crystal  space group  system  method  remark  result  experiment
monoclinic MgHfO₂(OH)₂  P2₁/c, #14  -  r²SCAN+rVV10  -  average volume per atom 9.0 Å3/atom  -
monoclinic LaNiInRuO₆  P2₁/c, #14  -  r²SCAN+U  -  calculated band gap 0.60 eV  -
Tl2SnS3  Pnma  -  r²SCAN+rVV10  -  K0 21 GPa  -
ferroelectric orthorhombic HfO₂  -  (110) slab  r²SCAN  -  surface energy per unit area 1.76 J m-2  -
triclinic TiV₂S₇  P1̄, #2  -  HSE06+D3  -  formation enthalpy -1.05 eV atom⁻¹  -
zinc-blende AlP  F4̄3m, #216  -  r²SCAN  -  K0 90 GPa  bulk modulus 95 GPa
CrMn2Pd  I-4m2  -  r²SCAN  -  crystallographic density Dx 7.53 g/cc; energy above the lowest-energy combination of other phases 51 meV per atom; cohesive energy 3.73 eV atom⁻¹; Fermi-level density of states 0.47 per eV per atom  -
trigonal Ag₂TiNbS₄  P3, #143  -  r²SCAN+rVV10  -  average volume per atom 18.6 Å3/atom  -
monoclinic ZrTiO₄  C2/m, #12  (001) slab  r²SCAN  -  surface energy per unit area 0.63 J m-2  -
AlHTe  P21  -  r²SCAN+rVV10  -  net magnetic moment μ 0.00 μB/atom  -
rhombohedral SrCaS₂  R3̄m, #166  -  r²SCAN  -  K0 57 GPa  -
tetragonal TaMoCrC  P4/nmm, #129  -  r²SCAN  -  maximum magnetic moment on an individual atom 2.12 μ_B; magnetization 0.00 T; absolute DOS spin polarization at EF 0.00 %  -
Ni3Pt  P63/mmc  double counting: fixed, bands: r2scan, kelvin: 600  r²SCAN+DMFT at 600 K with a fixed double counting  -  DMFT magnetic-ion character of the band-edge states (lesser of the two edge values, 0 if there is no gap or a broad band defines it) 0.00 %  -
GaSiAsO5  P1  -  r²SCAN+rVV10  -  formation enthalpy -2.18 eV atom⁻¹  -
triclinic Na₄Sn₂OsVO₁₂  P1̄, #2  -  HSE  -  calculated Eg (direct) 1.25 eV  -
cubic Pr₂Co₂O₇  Fd3̄m, #227  -  r²SCAN+U  -  formation enthalpy -2.08 eV atom⁻¹  -
Li2TiF6  P42/mnm  -  r²SCAN  -  net magnetic moment μ 0.00 μB/atom  -
monoclinic Mn₂VO₄  Cm, #8  -  r²SCAN+U  -  formation enthalpy -2.17 eV atom⁻¹  -
GdZrO4  P-1  -  r²SCAN  the magnetic order is undecided  net magnetic moment μ 0.22 μB/atom  -
AuInMoS4  P2  -  r²SCAN+rVV10  -  formation enthalpy -0.64 eV atom⁻¹  -
orthorhombic Sr₃Y₂Si₃  Fmm2, #42  -  r²SCAN  -  average volume per atom 29.1 Å3/atom  -
triclinic BaV₃NS₄  P1, #1  -  r²SCAN  -  formation enthalpy -1.36 eV atom⁻¹  -
monoclinic Ru₂VO₅  Pm, #6  -  r²SCAN+U  -  formation enthalpy -1.39 eV atom⁻¹  -
triclinic BaCrMoTe₄  P1̄, #2  -  r²SCAN  -  average volume per atom 34.4 Å3/atom  -